Calculated properties

crystal & space group & system & functional & work function [eV] \\
\hline
Ca3ZnO & Pm-3m & (210) surface & r2SCAN meta-GGA & 2.85 \\
GaFe & P4/mmm, no. 123 & (110) slab & r2SCAN meta-GGA & 4.55 \\
Al$_7$Ag$_2$ & P$\bar{3}$1m, no. 162 & (2$\bar{1}$$\bar{1}$1) slab & r2SCAN meta-GGA & 4.13 \\
W$_4$Ta$_5$B$_2$ & Cmmm, no. 65 & (101) slab & r2SCAN meta-GGA & 4.68 \\
Pt$_2$Ta & Cmcm, no. 63 & (110) slab & r2SCAN meta-GGA & 4.11 \\
Al$_2$O & Fmmm, no. 69 & (131) slab & r²SCAN+rVV10 & 4.05 \\
CoMnSi$_4$ & Cmce, no. 64 & (101) slab, non-spin-polarized & r2SCAN meta-GGA & 4.95 \\
Zn$_9$Cu$_2$Ba & I4$_1$/amd, no. 141 & (101) slab & r2SCAN meta-GGA & 3.27 \\
IrW$_2$B$_6$ & Cmcm, no. 63 & (021) slab & r2SCAN meta-GGA & 5.28 \\
Ni$_2$Ge & P$\bar{6}$2m, no. 189 & (30$\bar{3}$2) slab, non-spin-polarized & r2SCAN meta-GGA & 4.73 \\
V$_3$B$_7$ & P6/m, no. 175 & (41$\bar{5}$2) slab & r2SCAN meta-GGA & 4.53 \\
SrGe$_2$ & I4$_1$/amd, no. 141 & (213) slab & r2SCAN meta-GGA & 3.13 \\
luberoite (Pt$_5$Se$_4$) & - & (10$\bar{3}$) slab & r2SCAN meta-GGA & 5.26 \\
OsMo$_6$Ge & Pm$\bar{3}$, no. 200 & (201) slab & r2SCAN meta-GGA & 4.31 \\
ScGe$_2$ & Cmcm, no. 63 & (041) slab & r2SCAN meta-GGA & 4.49 \\
AgP$_3$ & I$\bar{4}$2d, no. 122 & (101) slab & r2SCAN meta-GGA & 4.72 \\